Computed values

compound, symmetry, system, functional, remark, result, measured
Zn5(ClO4)(NO3)9, P1, -, r2SCAN+rVV10, -, volume 11.1 Å³/atom, -
Ba2TiPoO6, R3m, -, HSE06 with spin-orbit coupling, -, excess of the least direct gap over the band gap by HSE06 with spin-orbit coupling 0.03 eV; narrowing of HSE06's band gap by spin-orbit coupling 0.76 eV, -
sulvanite-type copper tantalum telluride, -, -, PBE, -, formation energy -0.26 eV/atom, -
cubic Ba2HgSn, Fm-3m, -, PBE, -, density 6.47 g/cm³; energy above competing phases -24 meV/atom; cohesive energy 2.43 eV/atom, -
(NH4)2(Br2)Br2, I4/mmm, -, a fit to the RPA's screening (on r2SCAN's bands), -, inverse range of the screening 1.05 Å⁻¹, -
tetragonal BeB2Se4, I-42m, -, r2SCAN, -, bulk modulus 82 GPa, -
hexagonal YCuIn, P-62m, without spin polarization, r2SCAN, -, density 7.07 g/cm³; cohesive energy 3.97 eV/atom; states at Fermi level 0.37 per eV per atom, -
tetragonal K2Ga3, I4/mmm, -, HSE06, -, calculated band gap 0.72 eV, -
gamma′-tetrairon mononitride, -, -, PBE, -, largest atomic moment 2.99 μB; magnetisation 2.13 T; size of the spin polarisation at Fermi level 56 %; lead of parallel spins over the best other order 18 meV per magnetic atom, "ordered moment = 3 μB (perovskite type, for Fe, Fe(e) site), saturation magnetisation = 1.81 T (γ′)"
orthorhombic WReB2, Amm2, -, r2SCAN, -, magnetic moment 0.00 μB/atom, -
monoclinic Tl3BS3, C2/c, -, r2SCAN, -, magnetic moment 0.00 μB/atom, -
tetragonal ThCo2Si2, I4/mmm, "double counting: fixed, kelvin: 600", PBEsol+DMFT at 600 K with a fixed double counting, -, "magnetic ions' share of the states at the poorer edge of the gap by DMFT, taken as 0 if there is no gap or a wide band sets it 0.0 %", -
tetragonal KMnBi, P4/nmm, "double counting: following, kelvin: 600", PBEsol+DMFT at 600 K, -, "magnetic ions' share of the states at the poorer edge of the gap by DMFT, taken as 0 if there is no gap or a wide band sets it 0.0 %", -
orthorhombic MnReBr6, Pnnm, -, r2SCAN+U, the magnetic order is undecided, largest atomic moment 4.50 μB; magnetisation 0.00 T; lead of parallel spins over the best other order -68 meV per magnetic atom, -
cubic BaSrMn2O6, Fm-3m, -, r2SCAN+U, -, formation energy -2.44 eV/atom, -
Li2Mn3O7, C2/m, -, r2SCAN+U, -, calculated band gap 2.30 eV, -
orthorhombic Na2CdSiS4, Pmn2_1, -, r2SCAN, -, volume 24.4 Å³/atom, -
orthorhombic Ti2O3F2, Cmmm, -, r2SCAN+rVV10, -, density 3.41 g/cm³; energy above competing phases 22 meV/atom; cohesive energy 6.36 eV/atom, -
orthorhombic RaMnAs2, Pmm2, -, r2SCAN, -, volume 27.3 Å³/atom, -
tetragonal Li4Mn2N2S, I4/mmm, -, r2SCAN+rVV10, -, volume 11.5 Å³/atom, -
monoclinic Cs4Na2Se3, C2/m, -, PBE, -, density 3.45 g/cm³; energy above competing phases 102 meV/atom; cohesive energy 2.43 eV/atom, -
orthorhombic KNb2O4, Pmm2, -, r2SCAN, -, largest atomic moment 0.10 μB; magnetisation 0.03 T; size of the spin polarisation at Fermi level 35 %; lead of parallel spins over the best other order 10 meV per magnetic atom, -
cubic Li2BaSn, Fm-3m, -, r2SCAN, -, magnetic moment 0.00 μB/atom, -
orthorhombic La2CuAuGa4, Amm2, -, r2SCAN+rVV10, -, density 8.11 g/cm³; energy above competing phases 27 meV/atom; cohesive energy 4.26 eV/atom; states at Fermi level 0.52 per eV per atom, -